Computed values

[PET-OMat-S (machine-learned potential)] CsVMo2O8 [P-3m1], +4.5% shear strain between [11-20] and [0001]: energy relative to the unstrained cell = 1.213 meV/atom, shear stress = 0.450 GPa